{"formula": "V2CS2", "sg": "P-3m1", "xc": "DFT-r2SCAN", "density [g/cm³]": 4.19, "energy above the convex hull of competing phases [meV/atom]": 196, "cohesion energy [eV/atom]": 5.43, "N(EF) [per eV per atom]": 0.31}